First-principles data

Crystal & Theory & Thermal trap depth of the first electron [eV] & Lattice relaxation energy for the first electron [eV] & E$_{binding}$ [eV] \\
\hline
fourfold vacancy beside Sc in polar HfO2 at Δμ(O) = −3 eV & r2SCAN (Freysoldt) & 2.03 & 1.11 & 0.613 \\